Simulation summary

compound & symmetry & case & functional & remark & local moment on the Be atom (charge +2, in its PAW sphere) [μB] & local moment on the Be atom (charge 0, in its PAW sphere) [μB] \\
\hline
YAl3N4 & Cm, No. 8 & Be_{Al} defect, atomically ordered alloy, substitution at the 2a Wyckoff site, 4 neighbouring N atoms, average site–N distance 1.92 Å & r2SCAN meta-GGA & the spin is unsure; this charge state isn't settled & -0.01 & -0.01 \\